Compound  Symmetry  Theory  Result
Au₆GaSi  P-1  r²SCAN  electrons per atom (filled shells, Au 5d) 9.7; band centre from the Fermi level (filled shells, Au 5d) -4.83 eV; electrons per atom (filled shells, Ga 4s) 1.5; band centre from the Fermi level (filled shells, Ga 4s) -6.53 eV; electrons per atom (filled shells, Ga 4p) 2.3; band centre from the Fermi level (filled shells, Ga 4p) -4.23 eV
Hf₆NiSb₂  P-62m  r²SCAN  electrons per atom (filled shells, Hf 5d) 3.2; band centre from the Fermi level (filled shells, Hf 5d) -1.98 eV; electrons per atom (filled shells, Ni 3d) 8.7; band centre from the Fermi level (filled shells, Ni 3d) -2.72 eV; electrons per atom (filled shells, Sb 5s) 1.4; band centre from the Fermi level (filled shells, Sb 5s) -10.61 eV